Calculations on a 2D form of ordered Hf0.5Zr0.5O2 in C2/m (2-layer-thick film) with rev-vdW-DF2 yield a theoretical VBM–CBM gap of 4.4 eV.
With HSE06@PBE, we obtain for AlBN2 in Cm a theoretical direct gap E_g,dir of 4.158 eV.
With HSE06@PBE, we obtain for the (0001) surface of β-Si3N4 in P63/m (4.3 Å film) a conduction band minimum below the vacuum level of 4.0 eV. Measurements on Si3N4 (amorphous) find an electron affinity of 2.1 eV.
Calculations on Hg incorporated on the Al sublattice in indium gallium aluminum oxide In2GaAlO6 in R3 (1/4 substitution) with DFT (PBE) yield a net spin magnetic moment per cell of 1 Bohr magnetons and a maximum local spin moment of 0.153 Bohr magnetons.
Calculations on HfZr2N3 in Immm with r2SCAN meta-GGA (remark: doubtful: it includes the strain energy of another functional's geometry) yield an E_f of -1.9 eV/atom.
With HSE06 hybrid DFT, we obtain for a neutral Ge vacancy in SiGe in R-3m (52-atom cell) a net spin magnetic moment per cell of 0.003 Bohr magnetons and a maximum local spin moment of 0.001 Bohr magnetons.
Calculations on a sheet of 3R-MoS2 in R3m (3 layers) with HSE06@PBE yield a theoretical direct gap E_g,dir of 2.086 eV.
With TPSS, we obtain for the neutral N vacancy (next to 3 B and 1 Ga) in GaBN2 in P3m1 (periodic cell with 36 atoms) a theoretical widest DOS gap near the Fermi level E_F of 2.180 eV and a theoretical energy of the lowest unoccupied state relative to the highest occupied state of 0.000 eV.
Calculations on the intermetallic TiAgAl2 (110) surface in P4/mmm (6.1-Å-thick slab) with EAM (force field) yield a surface energy σ of 1.0 J/m².
Calculations on the (100) surface of InGaAlSb3 in Imm2 (8.9 Å film) with PET-MAD-S 1.6+D3(BJ) (machine-learned potential) yield a surface energy σ of 0.7 J/m².
Calculations on C incorporated on the B sublattice in Fe2AlB2 MAB phase (dopant: C, 25%) with DFT (PBE) yield a density of states within about 0.4 eV of the Fermi energy of 0.460 states/eV per atom, a spin polarisation near the Fermi level of -27.55 %, a net spin magnetic moment per cell of 5.056 Bohr magnetons and a maximum local spin moment of 1.272 Bohr magnetons.
With DFT (PBE), we obtain for Ga3Al2AsSb4 in Cm (remark: doubtful: it includes the strain energy of another functional's geometry) an E_f of -0.2 eV/atom.
With DFT (PBEsol), we obtain for the intermetallic RuCo (10-10) surface in P-3m1 (9.2-Å-thick slab) (remark: doubtful: it includes the strain energy of another functional's geometry) a surface energy σ of 2.9 J/m².
Calculations on the (100) surface of matlockite-type BaFCl in P4/nmm (10.9 Å film) with PBE0@PBE yield a conduction band minimum below the vacuum level of 0.6 eV.
With PET-MAD-S 1.6+D3(BJ) (machine-learned potential), we obtain for ordered AlP0.4As0.6 in I-4m2 an E_f of -0.6 eV/atom.
Calculations on CsInTe3 in P21/c with DFT (PBEsol) yield a hole eff. mass (directional harmonic avg.) of 1.095 m0.